Calculated properties

optB88-vdW//rev-vdW-DF2 gives the reaction SiH3N(CH3)2* → N(CH3)2* + SiH3* on Si-terminated NbSi2(10-12) precovered with 3.9 N(CH3)2 per nm² (1.53 nm² cell) (remark: the same calculation in rev-vdW-DF2 missed its lab check on clean surfaces' barriers; the layer rearranges into a higher form than its reference, and a lower one may exist; the barrier may be far too high, as the top wasn't joined to the reactant; a lower path, on which other bonds change too, may exist; no saddle, as the path falls straight to the products) a maximum energy along the proposed reaction path, relative to the gas-phase reactant of 0.95 eV.
r2SCAN predicts that Si on Ga's site next to Si on Ga's site in zinc-blende GaP in F-43m (charge 0, Cs symmetry, local vibrational mode: the 2nd highest of 6) (remark: the structure may be metastable in r2SCAN) has a wave number within the harmonic approximation of 481 cm-1, a harmonic frequency calculated in the 64-atom host supercell with one k-point of 483 cm-1 and a harmonic vibrational wavenumber with ³⁰Si substituted for ²⁸Si at both Si atoms of the defect of 472 cm-1.
r2SCAN predicts that a Ga atom (bonded to 4 O; 3.64 Å from the defect) at interstitial H (charge -1; as a hydroxyl; nearest metals Ga at 2.4 Å, Zn at 2.5 Å, Zn at 3.1 Å, Ga at 3.1 Å and Zn at 3.2 Å) in amorphous Ga-Zn oxide (Ga:Zn = 2:1) (remark: such values missed their lab check; a learned potential made the glass; it may ionize in a larger cell; metals trap two of the electrons) has a C_Q (e²qQ/h) of ⁷¹Ga of -16.8 MHz and an asymmetry parameter of the nuclear quadrupole interaction of 0.67.
r2SCAN+rVV10 predicts that fluorinated anatase TiO2(101), with 5.2 terminal F and 5.2 bridging F per nm², after adsorbing 6.9 HF per nm² (1.16 nm² cell) (remark: a rebuilt layer, which a real surface needn't reach) has a shift of the vacuum level from the unmodified surface, relative to the potential deep in the slab of -0.32 eV.
HSE06 (partly with r2SCAN force constants) + T-matrix and Boltzmann transport predicts that a substitutional manganese impurity at the zinc site (Mn_{Zn}) in ZnInGaO4 (zinc indium gallium oxide) in #160 (ordered model, charge +3, 2 unpaired electrons, no free-carrier scattering, 1e20 defects/cm³) (remark: the same calculation in r2SCAN missed its lab check on dopants that give free carriers; the defect's scattering is probably a little low; leaves out scattering by the defect's spin or reorientation; the real, disordered material conducts heat much less well) has an average phonon-defect relaxation rate 1/τ at 0.5 THz, force-constant change only of 0.17 ns⁻¹, an average phonon-defect relaxation rate 1/τ at 1 THz, force-constant change only of 4.6 ns⁻¹, an average phonon-defect relaxation rate 1/τ at 1.5 THz, force-constant change only of 55 ns⁻¹, an average phonon-defect relaxation rate 1/τ at 2 THz, force-constant change only of 170 ns⁻¹, an average phonon-defect relaxation rate 1/τ at 3 THz, force-constant change only of 89 ns⁻¹ and an average phonon-defect relaxation rate 1/τ at 4 THz, force-constant change only of 130 ns⁻¹.
rev-vdW-DF2 predicts that H adatom on Ir(111) precovered with 6.2 CN per nm² (1.61 nm² cell) (remark: this method missed its lab check on clean surfaces; the search may have missed a lower arrangement of the layer) has a ΔE_form, H2(g) reference of -0.24 eV.
transition-state theory on r2SCAN+rVV10 predicts that the reaction Hf-O + CH3OH → Hf-OCH3 + H-O of one molecule with one Hf-O bond in amorphous phase of HfSiO4 (at one 2.11 Å bond picked as typical, with the attacked Hf bonded to 6 O, and the leaving O to 1 Si and 2 Hf at angles of 92° and 135° to the bond) (remark: not checked against measurements; a learned potential made the glass; other bonds change too; may be several orders of magnitude too high; the search is unsure in glasses with a metal; the attacked bond doesn't fully break; no tunnelling or back reaction) has a decadic logarithm of the rate coefficient in s⁻¹ for a molecule in the site neighbouring the bond at 25 °C of -4.7 and a log10(r/s⁻¹) for the per-bond rate r at 25 °C and an equilibrium gas pressure of 1 bar of -21.7.
DD-r2SCAN gives a substitutional phosphorus impurity at the silicon site next to a substitutional phosphorus impurity at the silicon site (P_{Si}–P_{Si}) in β-Si3N4 in #176 (net spin 1 μB at charge -1 and 0 μB at charge -2) (remark: it has rearranged away from the named sites; one charge is never the lowest (negative U); such values missed their lab check) a vertical luminescence energy for conduction-band electron capture, initial defect charge -1 of 0.69 eV, a Franck-Condon photoionization energy for electron release from charge -2 of 3.41 eV, an Eem for hole capture at q = -2 (vertical, if radiative) of 3.54 eV and a vertical optical ionization energy, hole to the valence band, initial charge state -1 of 6.26 eV.
harmonic transition-state theory on r2SCAN+rVV10//rev-vdW-DF2 gives the reaction HI* → H* + I* on Mo(110) precovered with 1.1 PhMe per nm² (1.75 nm² cell) (remark: the same calculation in rev-vdW-DF2 missed its lab check on clean surfaces' barriers; any barrier to entering the layer is left out) a log10 of the reactive sticking probability at 300 °C, assuming no blocking by the layer of 0.0.
RPBE//r2SCAN+rVV10 predicts that the etch step SOCl2(g) → 2 Cl (each on 1 W) + SO (on 1 O) (SOCl2 breaking its S-Cl bond) on clean m-WO3(001) (1.08 nm² cell) (remark: not checked against measurements) has an adsorption energy before reaction (negative if bound) of 0.42 eV and a reaction energy relative to the separated reactants of 1.15 eV.
harmonic transition-state theory on rev-vdW-DF2 gives the reaction Si3H8* → SiH3SiH2SiH2* + H* on Si-terminated IrSi(011) (axes b < a < c) precovered with 2.5 CH2CHCH2 per nm² (1.57 nm² cell) (remark: this method missed its lab check on clean surfaces' barriers; the layer rearranges into a higher form than its reference, and a lower one may exist; an adsorbate has partly split; an adsorbed state may be short-lived; the saddle has no imaginary mode on a rigid slab; the saddle is mainly another motion than the bond's breaking) a base-10 logarithm of the per-site reverse rate constant in s⁻¹ at 300 °C and unit coverages of -2.2.
r2SCAN predicts that diffusion of the interstitial Al along the Σ5 (210)[001] symmetric tilt grain boundary in rock-salt TiN (remark: not checked against measurements) has an activation energy for migration along [001] of 0.53 eV.
transition-state theory on PBEsol gives a single S atom adsorbed on Ru(10-10) (remark: the same calculation in r2SCAN+rVV10 missed its lab check on barriers) a Γ_hop per path in the easiest direction at 25 °C of 440 s⁻¹, a Γ_hop per path in the easiest direction at 100 °C of 45000 s⁻¹, a Γ_hop per path in the easiest direction at 250 °C of 8.9e+06 s⁻¹ and a Γ_hop per path in the easiest direction at 400 °C of 1.7e+08 s⁻¹.
harmonic transition-state theory on optB88-vdW//rev-vdW-DF2 gives the reaction SiCl* + H* → HCl* + Si* on Rh(100) (remark: the same calculation in rev-vdW-DF2 missed its lab check on barriers; the path's real top is probably higher; probably too high; only an estimate, as no saddle converged; a reactant or product has no intact minimum) a log10 k_fwd (s⁻¹ per site, unit coverages) at 200 °C of -4.8, a log10 k_fwd (s⁻¹ per site, unit coverages) at 300 °C of -1.4 and a log10 k_fwd (s⁻¹ per site, unit coverages) at 400 °C of 1.0.
LDA gives monoclinic P21/c HfO2 co-doped with Sr (6.25%) and Nb (12.5%) on the cation sublattice (stress-free, one quasi-random Hf26Nb4Sr2O64 cell) a mean strain-clamped static permittivity, electronic plus ionic of 19.1, a smallest principal component of the clamped static dielectric tensor of 15.3, a second-largest principal static permittivity at constant strain of 20.3 and an ε_max^S (static, largest principal value) of 21.9.
r2SCAN-D4//ωB97X-D3(BJ) gives the gas-phase reaction Mo(MeCp)(CO)(NO) + Si(CH3)(OSiH3)3 → Mo(Si(OSiH3)3)(MeCp)(CH3)(CO)(NO) (second reactant: a molecular model of a methyl; surface modeled: a low-k organosilicate) (remark: not checked against measurements; the path may end in a higher isomer of the product) a 298 K reaction enthalpy of -71.7 kJ mol⁻¹.